Sr2HfZrP4 in P2/m, P2/m order with 46% unlike pairs by GAM → computed band gap 0.00 eV
monoclinic BaCa$_4$Te$_3$Se$_2$ in No. 8, +2.4% (010) biaxial strain by r2SCAN → computed lowest direct bandgap 2.302 eV
cubic Cu$_6$ZnO$_8$ (copper zinc oxide) in No. 225, uniaxial strain ε = -1% along [111] by PBEsol+DMFT → computed band gap 0.00 eV
cubic Mo-Co compound Mo$_{15}$Co in No. 221, uniaxial strain ε = +1.5% along [111] by SevenNet-0 (machine-learned potential) → volume per atom 15.6 A^3/atom
BaCu2Ga in R-3m by r2SCAN+D3(BJ) → computed band gap 0.00 eV
cubic Cs$_2$PbHgCl$_6$ (cesium lead mercury chloride) in No. 225, uniaxial strain ε = -1.2% along [111] by HSE06 → computed band gap 2.21 eV
orthorhombic In$_7$GaP$_2$As$_6$ in No. 25, +2% (001) biaxial strain by r2SCAN → volume per atom 27.5 A^3/atom
monoclinic Ba$_3$Sr$_2$CaPd$_3$Ag$_3$ in No. 5, +1% (100) biaxial strain by PBEsol → volume per atom 29.4 A^3/atom
Sr3MoS6 in C2/m by PBEsol → volume per atom 24.6 A^3/atom
alpha-IrSn$_4$ by optB88-vdW (remark: doubtful: it includes the strain energy of another functional's geometry) → heat of formation -0.11 eV atom⁻¹
TaNb2VN4 in Pmm2, +3% biaxial strain in the (001) plane by PBEsol → frequency of the lowest Γ-point optical mode (negative values denote imaginary frequencies) 168.8 cm-1
hexagonal Mo-Mn-Co compound MoMnCo$_6$ in No. 187 by MACE-MPA-0 (machine-learned potential) → bulk modulus 180 GPa
rhombohedral CsCuF$_6$ (cesium copper fluoride) in No. 148, +1.5% (10$\bar{1}$0) biaxial strain by r2SCAN+SOC → electron effective mass m* 4.01 m0
rhombohedral PtMnO$_2$ (platinum manganese oxide) in No. 166 by PBEsol+DMFT → largest persistent d-electron local moment in the paramagnet 3.888 μ_B, maximum instantaneous local moment of a d shell 3.992 μ_B
cubic TiP (titanium phosphide) in No. 225 by WC → volume per atom 15.1 A^3/atom
hexagonal V-Ru-Ga compound VRuGa in No. 194 by r2SCAN → volume per atom 13.6 A^3/atom
WMoS$_3$Te, 2D slab, biaxial in-plane strain ε = +3.2% by PBEsol (remark: doubtful) → ionization potential 5.74 eV
TiTa2Mo in P42/mmc by r2SCAN → heat of formation -0.04 eV atom⁻¹
hexagonal Sr-Ag-Ga compound SrAg$_3$Ga$_2$ in No. 191 by LDA → DOS within ~0.2 eV of E$_F$ 0.494 states/eV per atom
Ta2Nb2Ru5 in Immm by PET-OMat-S (machine-learned potential) → volume per atom 15.9 A^3/atom
orthorhombic AlGa$_2$N$_2$P in No. 44 by SevenNet-l3i5 (machine-learned potential) → G$_{VRH}$ 49.02 GPa, Young's modulus E in the Hill approximation 124.8 GPa, isotropic Poisson ratio (VRH) 0.273, H$_V$ (empirical estimate) 7.401 GPa, longitudinal wave velocity of the polycrystalline aggregate 5.881 km/s, transverse wave speed c$_T$ in a polycrystalline solid 3.288 km/s
iridium(III) iodide in C2/m by r2SCAN+rVV10 → volume per atom 32.8 A^3/atom
CdSiSbAs in I212121 by BEEF-vdW → heat of formation 0.01 eV atom⁻¹
monoclinic GeBiSe in No. 12 by B3PW91 (remark: doubtful) → computed lowest direct bandgap 0.945 eV